PBEsol run on Ir(111)/Ru(0001) (coherent interface, interfacial solute: O), solute coverage 1 atom per 0.77 nm², 1:1 coincidence cell, 0° rotation, Ru strained 0.5% and 0.5% (remark: not checked against measurements; an idealized interface, with no sites tried inside the Ru) finished: segregation energy from a substitutional site in bulk Ir (negative if bound) (most stable site) = -0.79 eV
r2SCAN+rVV10 run on amorphous InGaZnO4 bearing 6.9 OH groups per square nanometer, Cl atom (bonded to Ga of the surface; accepting an H bond from O) of reacted TaCl5 (split into Cl4Ta (on In and O) and Cl (on Ga)), adsorbed at an areal density of 0.86/nm² (remark: one small patch, and a learned potential made the glass; the surface is metastable, as it has a lower form; other products may be lower) finished: bond length Cl-Ga (to the surface) = 2.29 Å, hydrogen-bond length from H to its acceptor (accepted from O) = 2.17 Å, height above the adsorbate-free surface's top heavy atom = -0.8 Å
r²SCAN run on interstitial oxygen in amorphous indium gallium zinc oxide (In:Ga:Zn = 2:1:2), in the -1 charge state, O bonding to Zn, Zn and In at 1.94, 1.96 and 2.48 Å, respectively (remark: a learned potential made the glass; a lower form of another sort isn't counted) finished: Bader charge of that O = -0.96 e
r²SCAN run on O solute atom at the [1-10]-axis Σ3 symmetric tilt CSL boundary on the (111) plane of bcc Mo, 0.69 nm² per solute atom (remark: not checked against measurements) finished: free-surface segregation energy from an interstitial site in bulk Mo (negative if bound) (solute at its most stable site on either fracture surface) = -3.52 eV
r²SCAN run on amorphous 2:1:1 indium-gallium-zinc oxide, Ga atom (bonded to 5 O; 2.85 Å from the defect) at an O vacancy (charge +2; the missing O was bonded to 2 In and 2 Zn; nearest metals Zn at 2.2 Å, Zn at 2.4 Å, In at 2.5 Å, In at 2.7 Å and Ga at 2.9 Å) (remark: not checked against measurements; a learned potential made the glass; includes a lasting rearrangement of the glass; without the cell's charged background, about 0.2 eV higher per unit of positive charge; with the core hole its sign may differ) finished: initial-state Ga 1s binding-energy shift (relative to its element's mean in the defect-free film) = -0.18 eV, initial-state Ga 1s binding-energy shift (relative to the same atom without the defect) = 0.09 eV
HSE06 run on interstitial hydrogen in amorphous indium gallium zinc oxide (In:Ga:Zn = 4:1:1), EF at the CBM, referenced to ½H2 (remark: a learned potential made the glass; not checked against measurements) finished: standard deviation over samples of the formation energy at the most stable site (charge +1) = 0.24 eV, standard deviation over samples of the formation energy at the most stable site (charge -1, counting only the hydride at -1) = 0.18 eV
r2SCAN-D4/SMD//B3LYP-D4 with 12 explicit outer waters run on aqueous half-reaction [MoO3F(OH)(H2O)]²⁻ + e⁻ ⇌ [MoO2F(OH)3]³⁻ (remark: the method's mean absolute error on like measurements is 0.30 V) finished: standard reduction potential vs SHE = -1.10 V
one-shot HSE06 on r2SCAN+rVV10 orbitals and geometries run on a free-standing (100) film of 6 cation layers cut from polar orthorhombic (Pca21) ZrO2, polar axis c, 2×1 cell, bare (remark: this method missed its lab check; the k-mesh can miss a band edge) finished: ionisation energy (from the bulk band edge, mean of both faces) = 8.53 eV